Calculated properties

BaTe (P63/mmc) was studied in r2SCAN+rVV10, where its 5p orbital population per Ba atom (occupied states) equals 6.0, its band center ε_5p − E_VBM of occupied Ba states equals -13.02 eV, its 5s orbital population per Te atom (occupied states) equals 1.9, its band center ε_5s − E_VBM of occupied Te states equals -9.66 eV, its 5p orbital population per Te atom (occupied states) equals 5.4 and its band center ε_5p − E_VBM of occupied Te states equals -1.35 eV.
Within r2SCAN meta-GGA, trigonal La1 O6 Ru1 Sc1 (P312) is found to have a 5d orbital population per La atom (occupied states) of 1.0, a centroid of the occupied La 5d PDOS (E_F = 0) of -3.18 eV, a 4f orbital population per La atom (occupied states) of 0.2, a centroid of the occupied La 4f PDOS (E_F = 0) of -2.20 eV, a 3d orbital population per Sc atom (occupied states) of 1.2 and a centroid of the occupied Sc 3d PDOS (E_F = 0) of -3.10 eV.
K2NaSmCl6 (P21/c) was studied in HSE06 hybrid DFT (remark: 4f levels left out), where its calculated direct band gap equals 6.72 eV.
tetragonal Fe5 Ta4 Ti1 (P4/mmm) was studied in r2SCAN meta-GGA, where its ε″ (interband, 3 eV) equals 21 and its ε″ (interband, 5 eV) equals 14.